Simulation summary

With r2SCAN + transition-state theory, we obtain for interstitial hydrogen in amorphous indium tungsten oxide (In:W = 5:1) (S1 (165-atom structural model)) (remark: a learned potential made the glass; not checked against measurements) a kinetic isotope effect for diffusion, DH/DD, at 100 °C of 1.5, a kinetic isotope effect for diffusion, DH/DD, at 200 °C of 1.5, a kinetic isotope effect for diffusion, DH/DD, at 300 °C of 1.5 and a kinetic isotope effect for diffusion, DH/DD, at 400 °C of 1.5.